First-principles data

Crystal & Space group & Method & Remark & Result \\
\hline
hexagonal C$_2$HfSi & P6$_3$mc, #186 & GLLB-SC & - & hole effective mass (harmonic mean over directions) 0.628 m_e \\
monoclinic InLi$_2$SScSe$_4$Zn & Cm, #8 & r²SCAN+D3(BJ) & - & hole effective mass (harmonic mean over directions) 0.759 m_e \\
tetragonal BaCu$_2$S$_4$Si & I-42m, #121 & DFT-PBEsol & - & hole effective mass (harmonic mean over directions) 0.787 m_e; Voigt–Reuss–Hill shear modulus 19.31 GPa; Hill-averaged Young's modulus 52.92 GPa; stiffness matrix element C11 101.4 GPa; stiffness matrix element C12 79.85 GPa \\
tetragonal AsInS$_4$ & I-4, #82 & DFT (r2SCAN) & - & hole effective mass (harmonic mean over directions) 0.973 m_e \\
Cd2HgSnS4 & Pmm2 & PBEsol+D3(BJ)+U & - & hole effective mass (harmonic mean over directions) 1.248 m_e \\
orthorhombic Al$_2$NP & Pmn2$_1$, #31 & AM05 & doubtful: the gap is so narrow that the bands may be inverted & hole effective mass (harmonic mean over directions) 0.344 m_e \\
cubic As$_3$B$_4$P & P-43m, #215 & DFT-PBEsol & - & hole effective mass (harmonic mean over directions) 0.251 m_e; Voigt–Reuss–Hill shear modulus 135.4 GPa; Hill-averaged Young's modulus 311.2 GPa; maximum phonon frequency at Γ (simulation cell) 746.5 cm^-1; mixing energy relative to BP and BAs in the F-43m structure 10.83 meV per atom; Poisson's ratio from the Hill-averaged bulk and shear moduli 0.149 \\
rhombohedral Ag$_3$SbSe$_3$ & R3c, #161 & DFT (r2SCAN) & - & hole effective mass (harmonic mean over directions) 0.394 m_e \\
tetragonal Cl$_4$K$_2$Te & I4/mmm, #139 & DFT (LDA) & - & hole effective mass (harmonic mean over directions) 1.947 m_e; Voigt–Reuss–Hill shear modulus 9.67 GPa; Hill-averaged Young's modulus 24.63 GPa; stiffness matrix element C11 42.77 GPa; stiffness matrix element C12 12.58 GPa \\
tetragonal BGaLi$_2$O$_4$ & I-4, #82 & DFT (r2SCAN) & doubtful & hole effective mass (harmonic mean over directions) 2.476 m_e \\
V4Co4Si3Ge & P-43m & DFT (LDA) & doubtful & hole effective mass (harmonic mean over directions) 0.656 m_e \\
rhombohedral Pb$_2$S$_3$Se$_2$Zn$_3$ & R3m, #160 & DFT (LDA) & - & hole effective mass (harmonic mean over directions) 0.515 m_e \\
hexagonal AsLiSr & P-6m2, #187 & DFT-PBEsol & - & hole effective mass (harmonic mean over directions) 0.504 m_e; Voigt–Reuss–Hill shear modulus 28.91 GPa; Hill-averaged Young's modulus 70.22 GPa; stiffness matrix element C11 95.20 GPa; stiffness matrix element C12 23.93 GPa \\
RbKCaH$_{4}$ & I4mm & revTPSS & doubtful & hole effective mass (harmonic mean over directions) 2.245 m_e \\
cubic CaCl$_8$Sr$_3$ & Pm-3m, #221 & DFT (r2SCAN) & - & hole effective mass (harmonic mean over directions) 1.054 m_e; maximum phonon frequency at Γ (simulation cell) 218.4 cm^-1; mixing energy relative to SrCl$_2$ and CaCl$_2$ in the Fm-3m structure 5.274 meV per atom \\
monoclinic Cl$_2$HgMn & C2/m, #12 & DFT-PBEsol & - & hole effective mass (harmonic mean over directions) 0.722 m_e; Voigt–Reuss–Hill shear modulus 6.01 GPa; Hill-averaged Young's modulus 15.38 GPa; maximum local spin moment 4.393 μ_B; Poisson's ratio from the Hill-averaged bulk and shear moduli 0.279; longitudinal sound speed in the polycrystalline material 1.922 km/s \\